WF₆/α-MoO₃(010) adsorption system, bare surface, coverage 0.77 per nm², intact; r2SCAN+rVV10; smallest interatomic distance between non-bonded adsorbate F and surface Mo atoms: 3.38 Å; largest Δr(W–F) upon adsorption: 0.017 Å